Computed values

Calculations on the reaction Ti(NH2)(Cp)* → TiCp(NH)* + H* on N/Ti-terminated TiN(100) with RPBE//rev-vdW-DF2 (remark: this method puts whole depositions too far uphill) yield a reaction energy for separately adsorbed reactants and products of 0.46 eV.
With rev-vdW-DF2//r²SCAN+rVV10, we obtain for the reaction H* + H* → H2(g) (recombinative desorption) at the two atoms of one dimer (Si-H and Si-H) on otherwise clean Si(001)-2x1 strained in plane by −3.0% (2.22 nm² simulation cell) (remark: r2SCAN+rVV10 missed its lab check on barriers) an activation barrier of 2.29 eV and a barrier for the back reaction of the adsorbed products of 0.62 eV.
With a collision-limit estimate on CCSD(T)//PBE0-D3(BJ), we obtain for the gas-phase reaction Si(NMe2)3(Me-amd) → Si(NMe2)2(Me-amd) + NMe2 (Me-amd: N,N'-dimethylacetamidinato) (remark: not checked against measurements) an upper-bound log10 k(p→∞) at 200 °C, with k in s⁻¹ of -19.4, an upper-bound log10 k(p→∞) at 300 °C, with k in s⁻¹ of -12.5 and an upper-bound log10 k(p→∞) at 400 °C, with k in s⁻¹ of -7.6.
With optB88-vdW//rev-vdW-DF2, we obtain for the fragmentation of a C6 chain adsorbed on Si-terminated NiSi2(111) into 2 surface-bound CCC species (chain-C6: a chain of bare carbon atoms) (remark: the same calculation in rev-vdW-DF2 missed its lab check; the surface itself rearranges; a much lower path may exist) an ETS − EIS, with the adsorbed reactant as initial state of 2.54 eV.
Calculations on gaseous Re(CO)5Br (from the crystal with space group Pnma, 4 formula units per primitive cell) with rev-vdW-DF2 yield an electric dipole moment of 2.45 D, a lowest normal-mode frequency (harmonic) of 47 cm⁻¹, an average Re–Br bond length of 2.632 Å and an average Re–C bond length of 1.995 Å.
Calculations on the gas-phase dissociative ionization e⁻ + ScH(vinyl)2 → ScH(vinyl) + C2H3⁺ + 2 e⁻ with PBE0-D3(BJ)//ωB97X-D3(BJ) (remark: not checked against measurements) yield a thermodynamic energy threshold E_thr at 0 K of 12.16 eV.
With r²SCAN+rVV10, we obtain for Sr-doped polar orthorhombic Hf0.5Zr0.5O2 (Pca2₁) with Sr on 6.25% of cation sites and charge-compensating vacancies on 3.12% of O sites (single-domain (111) epitaxial film at -2% in-plane biaxial strain, single Hf15Zr15Sr2O62 SQS, 1 ∥ long axis, 3 ∥ polarization defined relative to the fluorite phase) (remark: not checked against measurements) a piezoelectric tensor element e33 of -1.71 C/m2, a piezoelectric tensor element e31 of -0.42 C/m2, a piezoelectric tensor element e32 of -1.98 C/m2, a piezoelectric tensor element e15 of -0.01 C/m2 and a piezoelectric tensor element e24 of 0.63 C/m2.
With RPBE//rev-vdW-DF2, we obtain for the NbBr2* + H* -> NbBr* + HBr* step on the Si-terminated NbSi2(10-12) slab (remark: this method puts whole depositions too far uphill; the surface itself rearranges) a reaction energy for separately adsorbed reactants and products of 0.95 eV.
With dielectric-dependent range-separated hybrid r²SCAN, we obtain for Ge substituting for B in free-standing single-layer h-BN (remark: the conduction band edge is a weakly bound state; such values missed their lab check) a transition level ε(+1/0) measured down from the CBM of 5.70 eV and a transition level ε(0/-1) measured down from the CBM of 3.11 eV.
With harmonic transition-state theory on RPBE//rev-vdW-DF2, we obtain for the reaction CH2CHCCH* → CH2CHCC* + H* on Mo/N-terminated β-Mo2N(001) (remark: the program warned about an electronic state) a log10(kf/s⁻¹) at 200 °C of 8.8, a log10(kf/s⁻¹) at 300 °C of 9.5, a log10(kf/s⁻¹) at 400 °C of 10.0, a lg(k_rev/s⁻¹) at 300 °C, site-normalised, unit coverages of 8.1 and a common logarithm of the reaction probability per molecule striking the surface from the gas at 300 °C of 0.0.
Calculations on single Re atom on freestanding pristine monolayer 1H-MoSe2 (at the preferred binding site) with r²SCAN+rVV10 yield a distance from the sheet's mid-plane of 0.00 Å, a QB(Re) of 0.51 e, a Hirshfeld spin population of Re, N↑ − N↓ of 0.49 μ_B, a net magnetic moment (spin) of 1 μ_B, a minimum Re–Se distance of 2.46 Å and a minimum Re–Mo distance of 2.49 Å.
With a collision-limit estimate on r²SCAN-D4//PBE0-D3(BJ), we obtain for the gas-phase reaction Te(nPr)2 → Te(nPr) + nPr (remark: not checked against measurements) an upper-bound log10 k(p→∞) at 200 °C, with k in s⁻¹ of -1.3, an upper-bound log10 k(p→∞) at 300 °C, with k in s⁻¹ of 2.5 and an upper-bound log10 k(p→∞) at 400 °C, with k in s⁻¹ of 5.2.
With HSE06, we obtain for substitutional Co–Se vacancy complex, with Co at the W site, in freestanding monolayer 2H-WSe2 (remark: a charge is only barely stable) a most stable charge state for EF at midgap of 0.00 e, a largest stable q (signed) of 1 e and a lower limit of the stable charge-state range of -2 e.
With harmonic transition-state theory on rev-vdW-DF2, we obtain for the splitting of Co(CH2CHCH2)(CO)3* into Co(CO)3* and CH2CHCH2* on the CoSi2(111) surface with silicon as the outermost layer (remark: this method missed its lab check on barriers; an adsorbed state has a lower form, perhaps behind a barrier; DFT didn't follow the whole path) a log10(kf/s⁻¹) at 200 °C of 3.5, a log10(kf/s⁻¹) at 300 °C of 5.1 and a log10(kf/s⁻¹) at 400 °C of 6.2.
With scalar-relativistic ωB97M-V, we obtain for the isolated neutral O–As diatomic system (lowest potential curve found, separated-atom asymptote set to zero) (remark: not checked against measurements) an interaction energy at a separation of 1 Å of 33.37 eV, an interaction energy at a separation of 1.1 Å of 15.78 eV, an interaction energy at a separation of 1.2 Å of 5.569 eV, an interaction energy at a separation of 1.3 Å of -0.138 eV and an interaction energy at a separation of 1.4 Å of -3.124 eV.
With optB88-vdW//rev-vdW-DF2, we obtain for the reaction PhMe* → cyclo[C(CH2)CHCHCHCHCH]* + H* on Mo(110) (remark: not checked against measurements) a reaction energy for separately adsorbed reactants and products of -0.66 eV.
Calculations on orthorhombic CaPtIn2 intermetallic (space group Cmcm) (structure optimized with r2SCAN, axes chosen so that b > c > a) with r²SCAN+SOC + Boltzmann transport with a constant mean free path (remark: not checked against measurements) yield a three-axis average of the transverse orbital MR at a field-mean free path product of 100 T nm of 2.8 %, a three-axis average of the transverse orbital MR at a field-mean free path product of 1000 T nm of 66 %, a three-axis-averaged longitudinal orbital magnetoresistance at Bλ = 100 T·nm of 0.85 % and a three-axis-averaged longitudinal orbital magnetoresistance at Bλ = 1000 T·nm of 16 %.
With HSE06, we obtain for a substitutional osmium impurity at the hafnium site in monoclinic HfO2 (space group P21/c) (net spin moment: 0 μB for charge -2, 1 μB for charge -3) (remark: a lower electronic state was found; one charge is never the lowest (negative U); one vibration describes it poorly; from an extrapolated curve; such barriers missed their lab check, and real ones can be far lower) an activation barrier for capture of an electron at charge -2, Marcus model of 0.37 eV.
With CCSD(T)//ωB97X-D3(BJ), we obtain for gaseous ZrI2 (name: zirconium diiodide) an ionisation energy (vertical) of 7.34 eV.
With RPBE on rescaled r²SCAN geometries, we obtain for a suspended (110)-oriented film, 0.94 nm in thickness, of cubic Rh (space group Fm-3m) (7-atomic-layer-thick film) (remark: functionals differ widely on its moments) a largest local magnetic moment on any atom of 0.00 μ_B.
With a collision-limit estimate on r²SCAN-D4//PBE0-D3(BJ), we obtain for the gas-phase reaction Sn(NH2)2(NMe2)2 → Sn(NH2)(NMe2)2 + NH2 (remark: not checked against measurements) an upper-bound log10 k(p→∞) at 200 °C, with k in s⁻¹ of -9.1, an upper-bound log10 k(p→∞) at 300 °C, with k in s⁻¹ of -4.3 and an upper-bound log10 k(p→∞) at 400 °C, with k in s⁻¹ of -0.9.
Calculations on CCCC(ads) → CCC(ads) + C(ads) on Si-terminated Mo3Si(110) with rev-vdW-DF2 (remark: this method missed its lab check) yield an ETS − EIS, with the adsorbed reactant as initial state of 1.94 eV.
Calculations on Sc vacancy in ScSi (space group Cmcm) with PBEsol (remark: the same calculation in r2SCAN missed its lab check on diffusion in compounds) yield an Em (∥ a) of 2.24 eV, a sum of defect formation energy and migration barrier along a, stoichiometric crystal at 300 °C of 4.50 eV, a migration energy along the b axis of 2.82 eV, an E_f + Em for diffusion along [010], stoichiometric crystal at 300 °C of 5.08 eV, an Em along c of 2.24 eV and a c-axis diffusion activation energy Q, E_f + Em, stoichiometric composition at 300 °C of 4.50 eV.
With HSE06 on r²SCAN geometries, we obtain for an O atom (neighbours Ga at 1.79 Å (which has 3 O), Zn at 1.93 Å (4 O), Zn at 2.04 Å (4 O); 2.87 Å from the defect) at an O vacancy (charge +1; the missing O was bonded to 1 Ga and 2 Zn; nearest metals Ga at 1.8 Å, Zn at 1.9 Å, Zn at 2.0 Å, Zn at 3.2 Å and Ga at 3.2 Å) in amorphous Ga-Zn oxide (Ga:Zn = 1:5) (remark: not checked against measurements; a learned potential made the glass; this form is never the stable one in HSE06) an isotropic component of the ¹⁷O hyperfine tensor of -24.3 MHz, an oxygen-17 principal hyperfine parameter A of smallest magnitude of -11.3 MHz, a ¹⁷O HFC tensor principal value of intermediate magnitude of -11.9 MHz and a largest-magnitude ¹⁷O A-tensor principal component of -49.7 MHz.